DFT results

When Ag₃PSe₄ (Pmn2₁) is calculated with HSE12, the calculated band gap is 1.78 eV.

We ran LDA on Sn₄SSeTe₂ (Cmmm) (under 1 GPa pressure) and found that its calculated band gap is 0.00 eV.

When C₂₆H₁₈N₄Ni (Cmc2₁) is calculated with HSE06, the calculated band gap is 2.25 eV.

We ran HSE06 on Al4SiGeS10 (P1) and found that its calculated band gap is 3.19 eV.

We ran r²SCAN on VNi₇ (Fm3̄m) (under biaxial strain of +1% in the (001) plane) (remark: doubtful) and found that its calculated band gap is 0.00 eV.

When HfNiSi3 (Cmmm) is calculated with AM05, the calculated band gap is 0.00 eV.

We ran PBEsol on Cd3MnTe4 (R3m) (no spin) and found that its calculated band gap is 0.00 eV.

When NaAgTlPO4 (I-4) (on the lattice of KNaTlPO4) is calculated with DSH, the calculated band gap is 5.32 eV.

When Ca5Te4Se (C2/m) is calculated with GW (G0W0 from r2SCAN), the calculated band gap is 3.22 eV.

When CoAu₂In (Pmmm) is calculated with LDA, the calculated band gap is 0.00 eV.

When CdZn₅S₅Se (P3m1) is calculated with HSE06, the calculated band gap is 2.58 eV.

We ran PBEsol+SOC on Sn₃GeSe₈ (P3̄m1) and found that its calculated band gap is 0.19 eV.

When Mg₃Pt₃Zn₂ (Immm) ((001) biaxial strain, ε∥ = +1.5%, ε⊥ = 0) is calculated with PBEsol, the calculated band gap is 0.00 eV.

When Bi₄SnSe₄ (C2/m) (keeping the Bi₄SnTe₄ lattice) is calculated with PBEsol, the calculated band gap is 0.00 eV.

We ran HSE03 on Ba2Au2Zn (C2/m) and found that its calculated band gap is 0.00 eV.

When ZnFeO₂ (Pmmm) is calculated with r²SCAN, the calculated band gap is 0.00 eV.